Computed values

Formula; Space group; Functional; Bulk modulus B0 [GPa]
RbGa3O5; Pna21; r²SCAN; 79